First-principles data

Within HSE06, the (010) face of Pd2NiTe2 (palladium nickel telluride) in No. 72 (film 16.9 angstroms in thickness) is found to have a density of states within about 0.2 eV of the Fermi level of 0.404 states/eV per atom.
Within HSE06, a Pb-for-Ta substitution in Ta2NbIn2Se6 (tantalum niobium indium selenide) in No. 5 (1/6 substitution) (remark: doubtful: the cells may differ in a second way, such as a distortion that only some of them made, so their differences needn't come from the stated change) is found to have a substitution energy of 3.56 eV.
A nanosheet of CdAt2 in No. 166 (layer count 3) was studied in MGGAC, where its calculated smallest direct gap equals 2.836 eV.
the Nb-V-Tl compound Nb2V3Tl in No. 38 was studied in HISS+SOC, where its density of states within about 0.4 eV of the Fermi level equals 0.475 states/eV per atom and its energy of mixing from V5Tl and Nb5Tl in the Cmmm structure equals 23.43 meV/atom.
Within HSE06, the (010) face of MgHgZnS3 (magnesium mercury zinc sulfide) in No. 44 (film 6.0 angstroms in thickness) is found to have a calculated smallest direct gap of 2.606 eV.
Within PBEsol, the (10-10) face of K5LiSb2 (potassium lithium antimonide) in No. 166 (film 5.1 angstroms in thickness) is found to have an ionization energy of 1.94 eV.
HfZr7N8 in C2/m was studied in PBEsol, where its density of states within about 0.4 eV of the Fermi level equals 0.327 states/eV per atom.
Within r²SCAN+D3(BJ)-ATM, the (100) face of LiRuO3 (lithium ruthenium oxide) in No. 62 (film 10.3 angstroms in thickness) is found to have a surface energy of 1.25 J/m2.
Within HSE06, the (001) surface of V4Rh in C2/m (7.9 Å film) (remark: doubtful: it includes the strain energy of another functional's geometry) is found to have a surface energy of 3.01 J/m2.
Within r2SCAN, a vanadium-for-Ta substitution (next to 7 Mo and 7 Ta) in Ta-Mo compound Ta3Mo2 in No. 166 (1/21 substitution) is found to have a substitution energy of 0.23 eV.
Within r2SCAN, a S-for-Se substitution in Y6P3TeSe2 in No. 2 (1/6 substitution) is found to have a substitution energy of -0.26 eV.
The (10-10) surface of MgScNi in P-62m (18.2 Å film) was studied in HSE06, where its work function equals 3.24 eV.
Within AK13, Cu4Zn2SnGeSe8 in Amm2 is found to have an onset of strong absorption (10 per μm) of 1.240 eV, a reflectance at 589 nm of 24.53 %, a refractive index at 589 nm of 2.714, an extinction coefficient at 589 nm of 0.768, a refractive index at 193 nm of 2.294 and an extinction coefficient at 193 nm of 1.539.
the Co-Pt-Ni compound Co2Pt3Ni4 in No. 12 was studied in PET-OMat-S (machine-learned potential), where its energy of formation equals -0.08 eV/atom.
Within r2SCAN, a neutral missing Y atom in K2YBiS4 (potassium yttrium bismuth sulfide) in No. 10 (32-atom supercell) is found to have a mean outward shift of the defect site's first shell of neighbours of 0.207 Å and a largest shift of a host atom of 0.275 Å.
Within HSE06, the (001) face of Ta-Rh compound TaRh in No. 10 (film 11.3 angstroms in thickness) is found to have a calculated band gap of 0.00 eV. In the lab, bulk TaRh (phase not stated) shows a band gap of 0 eV (a metal, no gap).